First-principles data

When molybdenum technetium phosphide (MoTcP2) (P-6m2, no. 187) is calculated with a learned potential, quasi-harmonic to first order, on a structure that the potential relaxed and DFT didn't, the thermal expansion along c at 300 K by a learned potential is 5.5 10⁻⁶/K.